DFT results

When La2Fe2O7(110) (Fd-3m, no. 227) (outermost layer a half-occupied layer of O, subsurface a half-occupied layer of LaFe, a half-occupied layer of O and LaFeO3) is calculated with DFT (r2SCAN), the E_surf is 0.5 J m-2.
When oxygen substituting for arsenic in CdIn4As4Se (R3m, no. 160) (site 3a at 0 0 0.05, in the growth that favours it most) is calculated with r2SCAN+rVV10 with HSE06 band edges, the defect formation enthalpy with the Fermi energy at midgap is 1.22 eV.
When a silicon divacancy (v(Si)–v(Si)) in 4H-SiC is calculated with hybrid DFT (HSE06) (remark: v_Si–v_Si(-4) can rearrange into a lower defect; v_Si–v_Si(-4) may not be converged; v_Si(-4) may not be converged; v_Si can rearrange into a lower defect), the pairing energy (EF at the CBM, energy cost of separating the pair) is -2.31 eV.
We ran DFT (r2SCAN) on Zn2Te3O8(201) (C2/c, no. 15) (outermost layer Te, subsurface O, O, 2 O and Zn) and found that its energy of the lowest unoccupied surface state below the CBM is 0.13 eV and its directionally averaged tensile surface stress is 0.1 N/m.